Simulation summary

When Cd1 Cu2 In2 Se5 (100) (Cm) (CuSe termination above Se) is calculated with r2SCAN+rVV10, the vacuum work function is 5.5 eV.

When C15 TiCr2 (311) (half a plane of Cr termination above Ti) is calculated with DFT (r2SCAN), the vacuum work function is 4.0 eV.

We ran DFT (r2SCAN) on Ge2 Ir1 Mg4 Rh1 (10-11) (P-6m2) (half a plane of Mg termination above Mg, MgGe and Ir) and found that its vacuum work function is 3.5 eV.

We ran DFT (r2SCAN) on Eu1 Ge3 Rh1 (101) (I4mm) (Eu termination above Ge) and found that its vacuum work function is 2.5 eV.

When Ge1 N2 Zr4 (001) (Cmcm) (half a plane of ZrGe termination above Zr) is calculated with DFT (r2SCAN), the vacuum work function is 3.9 eV.

We ran DFT (r2SCAN) on the (001) surface of LaMo6Se4S4 (P1) (ending in half a plane of La over Se and MoSeS) and found that its vacuum work function is 4.6 eV.

When the (112) surface of Ba2Mn3As2O2 (I4/mmm) (ending in Ba over As) is calculated with DFT (r2SCAN), the vacuum work function is 2.9 eV.

When ditantalum silicide (110) (I4/mcm) (Ta termination above 2 Si) is calculated with DFT (r2SCAN), the vacuum work function is 4.0 eV.

We ran r2SCAN+rVV10 on Cu1 S5 Sn2 Ti1 (021) (Cmc21) (S termination above Sn) and found that its vacuum work function is 4.5 eV.

When the (110) surface of Cs (Im-3m) (ending in Cs over Cs) is calculated with DFT (r2SCAN), the vacuum work function is 2.0 eV. As measured, the (110) surface of Cs (Im-3m) has a work function of 2.18 eV (bcc, single crystal, (110) face).

We ran DFT (r2SCAN) on Rh1 Zn5 (011) (Immm) (Zn termination above Rh) and found that its vacuum work function is 4.5 eV.

We ran DFT (r2SCAN) on C1 Mg2 Y4 (001) (Cmmm) (Y3C termination above YMg2) and found that its vacuum work function is 3.2 eV.

When Al12 Fe7 (10-1) (P-1) (Al termination above Al, FeAl2, Al, Fe5Al2, Al, FeAl2, Al, Al, Al and FeAl3) is calculated with DFT (r2SCAN), the vacuum work function is 4.1 eV.

We ran DFT (r2SCAN) on the (010) surface of Co4GaAl3 (Pmmm) (ending in Co2GaAl over Co2Al2) and found that its vacuum work function is 5.0 eV.

When Ce2 In1 Pt2 (201) (P4/mbm) (half a plane of In termination above Ce) is calculated with DFT (r2SCAN), the vacuum work function is 3.0 eV.

When the (111) surface of A15 Ti3Ir (Pm-3n) (ending in 3 Ti over Ir) is calculated with DFT (r2SCAN), the vacuum work function is 3.4 eV.

When P1 Ti2 (11-20) (P-62m) (2 Ti termination above Ti) is calculated with DFT (r2SCAN), the vacuum work function is 4.2 eV.

When Al3 Ni1 Pd1 Rh1 Zr3 (10-10) (P-6) (Pd termination above Zr) is calculated with DFT (r2SCAN), the vacuum work function is 4.2 eV.

We ran DFT (r2SCAN) on the (021) surface of Ba3LaIr2O9 (C2/c) (ending in La over Ba) and found that its vacuum work function is 2.1 eV.

We ran DFT (r2SCAN) on Al8 Mn4 Tb1 (110) (I4/mmm) (half a plane of Mn termination above 2 Al) and found that its vacuum work function is 4.3 eV.

When Co1 Fe7 (011) (Immm) (half a plane of Fe termination above Fe, Fe, Fe and Co) is calculated with DFT (r2SCAN), the vacuum work function is 4.4 eV.

When the (001) surface of Ca5InAl2 (I4/mcm) (ending in half a plane of In over 2 Ca) is calculated with DFT (r2SCAN), the vacuum work function is 3.2 eV.

When cubic Laves phase ScIr2 (111) (half a plane of Ir termination above Sc) is calculated with DFT (r2SCAN), the vacuum work function is 3.3 eV.

We ran DFT (r2SCAN) on Ba2 Bi1 Ir3 O12 (001) (C2/m) (Ba termination above 2 O) and found that its vacuum work function is 4.0 eV.

When the (011) surface of Ba2SrSnO (Imma) (ending in Sr over O) is calculated with r2SCAN+rVV10, the vacuum work function is 2.3 eV.

We ran DFT (r2SCAN) on Ba1 La1 Pt2 Zn2 (0001) (P-3m1) (Ba termination above Zn) and found that its vacuum work function is 2.5 eV.

When Ag4 Ba3 Bi4 (001) (Immm) (half a plane of BaBi2 termination above Ba) is calculated with r2SCAN+rVV10, the vacuum work function is 4.1 eV.

We ran DFT (r2SCAN) on the (103) surface of Tb2BiO2 (I4/mmm) (ending in O over Tb2Bi) and found that its vacuum work function is 3.6 eV.

When Ge4 Ni7 (100) (Imm2) (Ge4 Ni7 termination above Ge4 Ni7) is calculated with DFT (r2SCAN), the vacuum work function is 4.9 eV.

When the (100) surface of Ir2MnGa (Fm-3m) (ending in half a plane of MnGa over 2 Ir) is calculated with DFT (r2SCAN), the vacuum work function is 4.0 eV.

When Ca1 Zn1 (010) (Cmcm) (Ca termination above Zn) is calculated with DFT (r2SCAN), the vacuum work function is 2.6 eV.

We ran DFT (r2SCAN) on Be1 Hf1 (110) (Cmcm) (Hf termination above Be) and found that its vacuum work function is 3.0 eV.